DFT results

crystal	system	theory	remark	result
hydrogenated amorphous silicon carbonitride (SiCN:H) with 39% H (modelled as Si36N22C28H54)	reaction Si-N + HF → Si-F + H-N of one molecule with one Si-N bond, at one 1.77 Å bond picked as typical, with the attacked Si bonded to 1 N and 3 C, and the leaving N to 3 Si at angles of 113° and 119° to the bond	transition-state theory on r2SCAN+rVV10	not checked against measurements; the glass is a bond-switching model; the highest of 2 saddles; no tunnelling or back reaction	log10 prefactor (s⁻¹, incl. ZPE term, 25 °C) 12.3; log10 of the rate constant in s⁻¹ from the pre-reaction complex at 400 °C 1.3; log10 of the number of reactions per bond per second at 400 °C when equilibrated with the gas at 1 bar -1.3; log10 prefactor (s⁻¹, incl. ZPE term, 400 °C) 12.2; log10 of the rate constant in s⁻¹ from the pre-reaction complex at 900 °C 5.9; log10 of the number of reactions per bond per second at 900 °C when equilibrated with the gas at 1 bar 1.6
aqueous conversion of Zr(OH)4(H2O)2, HCO3⁻ and H⁺ into Zr(CO3)(OH)2(H2O)3 plus H2O	ligand, in any protonation state: carbonate	ωB97M-V/SMD//B3LYP-D4 with no outer waters and a literature proton hydration energy	not checked against measurements, and ωB97M-V/SMD's mean absolute error on binding constants is 8.1 log units	log_10 K (25 °C) 10.1; ΔG° of reaction at 25 °C -57.6 kJ mol⁻¹
gaseous ZrF4(OH2)	name: aquatetrafluorozirconium	ωB97M-V without VV10//ωB97X-D3(BJ)	not checked against measurements	isotropic static electronic polarizability 6.52 Å³
GaN (gallium nitride)	iron on the gallium site paired with a missing gallium atom, charge -3, spin 5/2, about C1 symmetry, nucleus: Ga with 4 N at 1.93 to 1.96 Å, 3.18 Å from the atom with the most spin	PBEsol on HSE06 geometries	the isotropic part lacks core polarization	Fermi contact term for ⁶⁹Ga 9.18 MHz; anisotropic part (A∥ − a_iso)/2 of the ⁶⁹Ga hyperfine interaction 1.04 MHz
interstitial molecular N2 in amorphous InGaZnO4 quenched at 3 K/ps	EF = E_CBM, with respect to N2(g), site bordering a void, geometry at charge 0: N2 molecule, both N atoms without metal bonds	HISS	a learned potential made the glass; not checked against measurements; without dispersion; one site in one model; includes a lasting rearrangement of the glass	formation energy at charge 0 0.67 eV
layer of adsorbed SiH3 on Ni/Si-terminated NiSi(010) (lattice parameters b < a < c)	supercell area of 1.16 nm²	RPBE//rev-vdW-DF2	not checked against measurements; the surface itself rearranges; at best metastable in rev-vdW-DF2	mean reaction energy per adsorbate for forming the adlayer from SiH4(g) and H2(g), at 8.7 nm⁻² 0.30 eV
free-standing ZrO2 slab (parent phase: polar orthorhombic Pca21, orientation: (100), cation layers: 6)	polar axis: c, surface substitution: O by NH, 1 per face, cell area: 26 Å²	r2SCAN+rVV10	not checked against measurements	effective CN in cation plane 1, numbered from the surface inward and averaged over both faces 4.7; effective CN in cation plane 2, numbered from the surface inward and averaged over both faces 6.15; effective CN in cation plane 3, numbered from the surface inward and averaged over both faces 6.4
coincidence interface of tetragonal MoSi2(110) with N-terminated WC-type TaN(0001)	4:9 surface unit cells, twist angle 0.1°, in-plane strain in TaN of 2.8% and 2.5%	DFT-r2SCAN	this method missed its lab check; an idealized interface; the parted face is only metastable	work of separation with each face keeping its interfacial atoms 3.42 J/m^2